Computed values

| Crystal | System | Theory | Remark | Fermi level, counted upwards from the conduction band minimum, at which the ion takes two electrons and parts into a neutral O vacancy and a distant ion (charge +1) [eV] |
|---|---|---|---|---|
| substitutional F at the O site in a-InGaZnO with In:Ga:Zn = 2:3:1 | O site, first shell in the undefected cell: 2 Ga at 1.94, 2.06 Å + 2 In at 2.23, 2.37 Å | DD-PBE0 | a learned potential made the glass; not checked against measurements; one site in one model | 0.44 |
| Cl on O's site in amorphous In-Ga oxide (In:Ga = 1:5) | at an O site originally bonded to Ga at 1.85 Å, Ga at 1.86 Å, In at 2.18 Å | HISS | a learned potential made the glass; not checked against measurements; one site in one model | -0.01 |
| F on O's site in amorphous InGaZnO4 (cooled at 3 K/ps) | at an O site originally bonded to Ga at 1.85 Å, Zn at 2.03 Å, Zn at 2.07 Å, Zn at 2.09 Å | DFT-HSE06 | a learned potential made the glass; not checked against measurements; one site in one model | 0.92 |
| substitutional F at the O site in a-InGaZnO with In:Ga:Zn = 2:1:3 | replacing O at a site with unrelaxed neighbours Ga at 1.84 Å, Zn at 2.00 Å, Ga at 2.15 Å, In at 2.18 Å | DD-PBE0 | a learned potential made the glass; not checked against measurements; one site in one model | 0.20 |
| Cl_O in amorphous In-Zn oxide (In:Zn = 2:1) | O site, first shell in the undefected cell: 2 Zn at 1.96, 2.04 Å + 2 In at 2.13, 2.20 Å | HSE06 (relaxed in HSE06) | a learned potential made the glass; not checked against measurements; one site in one model | 0.81 |
| Cl on O's site in amorphous In-Ga oxide (In:Ga = 1:2) | mean over sites | HISS | a learned potential made the glass; not checked against measurements | 0.19 |
| Cl_O in amorphous Ga-Zn oxide (Ga:Zn = 2:1) | at an O position whose bonds measured 1.83 and 1.84 Å to Ga and 2.02 Å to Zn before the defect was introduced | HSE06 (relaxed in HSE06) | a learned potential made the glass; not checked against measurements; one site in one model; includes a lasting rearrangement of the glass | 0.10 |
| F_O in amorphous In-Zn oxide (In:Zn = 5:1) | at an O position whose bonds measured 1.87 and 1.91 Å to Zn and 2.03 Å to In before the defect was introduced | HISS | a learned potential made the glass; not checked against measurements; one site in one model | 0.66 |
| Cl on O's site in amorphous In-Ga-Zn oxide (In:Ga:Zn = 2:1:2) | at an O site originally bonded to Zn at 1.98 Å, In at 2.08 Å, In at 2.09 Å | HISS | a learned potential made the glass; not checked against measurements; one site in one model | -0.05 |
| Cl on O's site in amorphous Ga-Zn oxide (Ga:Zn = 1:2) | at an O site originally bonded to Ga at 1.86 Å, Ga at 1.88 Å, Zn at 1.96 Å | DFT-r2SCAN | a learned potential made the glass; not checked against measurements; one site in one model; includes a lasting rearrangement of the glass | 0.22 |